formula; system; method; remark; result
amorphous InGaZnO4; hydroxyl's O at interstitial H (charge +1); r²SCAN with half a core hole; "such values missed their lab check; a learned potential made the glass; some sites aren't minima in HSE06; some sites include a lasting rearrangement of the glass"; "shift in the O K-edge onset energy relative to the same atom in the defect-free structure, highest value among 66 sites 2.96 eV; variability (1 SD) of the O K-edge absorption threshold shift across 66 sites 0.39 eV; average defect-induced shift in the absorption onset of the O K edge, same atom with and without the defect, for the 4 absorbing sites bonded to 2 In 1.67 eV; mean shift of the O K-edge absorption onset for the 7 sites coordinated by 2 In and 1 Ga, relative to the same atom in the defect-free structure 2.11 eV"
amorphous In-Zn-O with In:Zn = 2:1; "O atom (of a hydroxyl; neighbours Zn at 1.96 Å (which has 4 O), In at 2.18 Å (6 O); H at 0.979 Å; 0.98 Å from the defect) at interstitial H (charge +1; as a hydroxyl; nearest metals Zn at 2.4 Å, Zn at 2.5 Å, In at 2.6 Å, Zn at 2.6 Å and Zn at 3.0 Å)"; LAK with a full core hole on r²SCAN geometries; "such values missed their lab check; a learned potential made the glass"; "defect-induced shift of the same atom's O K-edge onset 1.81 eV; shift of the intensity-weighted mean energy of the O K-edge absorption vs. the same atom with the defect absent 1.33 eV"
amorphous In-Zn-O with In:Zn = 5:1; "O atom (neighbours Zn at 1.89 Å (which has 4 O), In at 2.07 Å (5 O), In at 2.14 Å (5 O), In at 2.34 Å (4 O); 2.79 Å from the defect) at an O vacancy (charge 0; the missing O was bonded to 3 In; nearest metals In at 1.5 Å, In at 1.9 Å, In at 2.7 Å, In at 2.8 Å and Zn at 2.9 Å)"; r²SCAN with half a core hole; "such values missed their lab check; a learned potential made the glass"; "defect-induced shift of the same atom's O K-edge onset -0.39 eV; shift of the intensity-weighted mean energy of the O K-edge absorption vs. the same atom with the defect absent -0.09 eV"
amorphous form of Ga2O3; "O atom (neighbours Ga at 1.87 Å (which has 4 O), Ga at 1.91 Å (3 O), Ga at 1.95 Å (5 O); 3.55 Å from the defect) at an O vacancy (charge 0; the missing O was bonded to 4 Ga; nearest metals Ga at 2.0 Å, Ga at 2.1 Å, Ga at 2.3 Å, Ga at 2.3 Å and Ga at 3.1 Å)"; r²SCAN with half a core hole; "such values missed their lab check; a learned potential made the glass"; "defect-induced shift of the same atom's O K-edge onset -1.25 eV; shift of the intensity-weighted mean energy of the O K-edge absorption vs. the same atom with the defect absent -0.15 eV"
amorphous In-Ga-O with In:Ga = 2:1; "O atom (of a hydroxyl; neighbours In at 2.18 Å (which has 6 O), Ga at 2.24 Å (6 O), In at 2.25 Å (6 O); H at 0.979 Å; 0.98 Å from the defect) at interstitial H (charge +1; as a hydroxyl; nearest metals Ga at 2.6 Å, In at 2.7 Å, In at 2.8 Å, In at 2.8 Å and Ga at 3.1 Å)"; LAK with a full core hole on r²SCAN geometries; "such values missed their lab check; a learned potential made the glass"; "defect-induced shift of the same atom's O K-edge onset 2.52 eV; shift of the intensity-weighted mean energy of the O K-edge absorption vs. the same atom with the defect absent 0.83 eV"
amorphous In-Zn-O with In:Zn = 1:5; "O atom (of a hydroxyl; neighbours Zn at 1.94 Å (which has 4 O), Zn at 1.97 Å (4 O), Zn at 2.40 Å (4 O); H at 1.014 Å; 1.01 Å from the defect) at interstitial H (charge +1; as a hydroxyl; nearest metals Zn at 2.3 Å, Zn at 2.4 Å, Zn at 2.5 Å, Zn at 2.6 Å and Zn at 3.1 Å)"; r²SCAN with a full core hole; "such values missed their lab check; a learned potential made the glass"; "defect-induced shift of the same atom's O K-edge onset 1.21 eV; shift of the intensity-weighted mean energy of the O K-edge absorption vs. the same atom with the defect absent 0.86 eV"
amorphous Ga-Zn-O with Ga:Zn = 1:5; "O atom (of a hydroxyl; neighbours Zn at 1.94 Å (which has 4 O), Zn at 2.08 Å (4 O), Zn at 2.12 Å (4 O); H at 0.967 Å; 0.97 Å from the defect) at interstitial H (charge +1; as a hydroxyl; nearest metals Zn at 2.4 Å, Zn at 2.6 Å, Zn at 2.6 Å, Zn at 2.6 Å and Zn at 2.7 Å)"; LAK with a full core hole on r²SCAN geometries; "such values missed their lab check; a learned potential made the glass"; "defect-induced shift of the same atom's O K-edge onset 1.78 eV; shift of the intensity-weighted mean energy of the O K-edge absorption vs. the same atom with the defect absent 0.86 eV"
non-crystalline In–Ga–Zn oxide with [In]:[Ga]:[Zn] = 5:1:6; "O atom (neighbours In at 2.06 Å (which has 6 O), In at 2.08 Å (5 O), In at 2.14 Å (6 O); 3.62 Å from the defect) at an O vacancy (charge 0; the missing O was bonded to 4 Zn; nearest metals Zn at 1.5 Å, Zn at 1.6 Å, Zn at 1.7 Å, Zn at 2.9 Å and Zn at 3.2 Å)"; LAK with a full core hole on r²SCAN geometries; "such values missed their lab check; a learned potential made the glass"; "defect-induced shift of the same atom's O K-edge onset -0.40 eV; shift of the intensity-weighted mean energy of the O K-edge absorption vs. the same atom with the defect absent 0.13 eV"